DFT results

HISS gives the (010) SrAg2Te2 surface (C2/c) (8.8 Å film) a calculated energy gap of 2.12 eV.